Computed values

With DFT-r2SCAN, we obtain for the (331) surface of Zr2Ir6B (space group Fm-3m) a surface energy of 2.90 J/m².
With DFT-r2SCAN, we obtain for the (100) face of Mg3CdZn12S16 (space group I-43m) a surface energy of 1.13 J/m².
Calculations on the (110) face of Zr4AlN2 (space group Cmcm) with DFT-r2SCAN yield a surface energy of 1.94 J/m².
Calculations on the (21-30) surface of BaZnOTe (space group P63mc) with r2SCAN+rVV10 yield a surface energy of 0.55 J/m².
With DFT-r2SCAN, we obtain for the (0001) face of Zr2Se (space group P63/mmc) a surface energy of 1.28 J/m².
With r2SCAN+rVV10, we obtain for the (001) face of orthorhombic perovskite barium uranate(IV) a surface energy of 0.88 J/m².
Calculations on the (113) surface of Ti2GaSi3 (space group Amm2) with DFT-r2SCAN yield a surface energy of 1.70 J/m².
Calculations on the (041) surface of Hf3Co2Si3 (space group Cmcm) with DFT-r2SCAN yield a surface energy of 2.22 J/m².
Calculations on the (110) face of Hf6Ir7Al16 (space group Fm-3m) with DFT-r2SCAN yield a surface energy of 2.00 J/m².
Calculations on the (01-12) surface of ScTaC (space group P3m1) with r2SCAN+rVV10 yield a surface energy of 2.13 J/m².
With DFT-r2SCAN, we obtain for the (011) face of Ca3Pd6Bi5 (space group Immm) (remark: perhaps lowered by a distortion) a surface energy of 0.60 J/m².
With DFT-r2SCAN, we obtain for the (130) face of pre-perovskite lead titanate a surface energy of 0.50 J/m².
With DFT-r2SCAN, we obtain for the (001) face of Rb2AgIn7 (space group P-4m2) a surface energy of 0.47 J/m².
With DFT-r2SCAN, we obtain for the (10-1) surface of TiTa5C6 (space group C2/m) a surface energy of 1.78 J/m².
With DFT-r2SCAN, we obtain for the (20-1) face of La7Cu16ScO32 (space group C2) (remark: may be polar) a surface energy of 1.18 J/m².
Calculations on the (111) surface of Y16VRh15 (space group Fm-3m) with DFT-r2SCAN yield a surface energy of 1.46 J/m².
Calculations on the (201) face of ThNi2Sn2 (space group P4/nmm) (spin polarization neglected) with DFT-r2SCAN yield a surface energy of 1.36 J/m².
With DFT-PBEsol, we obtain for the (103) surface of La2InO2 (space group I4/mmm) a surface energy of 0.64 J/m².
Calculations on the (331) face of NiSi2 (nickel disilicide) (space group Fm-3m) (spin polarization neglected) with DFT (LDA) yield a surface energy of 1.42 J/m².
With DFT-r2SCAN, we obtain for the (001) face of Cs2Zn3SnP4 (space group Ibam) (remark: may be polar) a surface energy of 0.81 J/m².
Calculations on the (001) surface of BaSrTi2O6 (space group P4/mmm) with DFT-r2SCAN yield a surface energy of 1.11 J/m².
Calculations on the (201) face of YPtGa (space group Pnma) with DFT-r2SCAN yield a surface energy of 1.40 J/m².
With DFT-r2SCAN, we obtain for the (110) face of HfRu3B (space group Pm-3m) a surface energy of 2.88 J/m².
With DFT-r2SCAN, we obtain for the (301) face of Mn5Sn7 (space group I4mm) a surface energy of 0.78 J/m².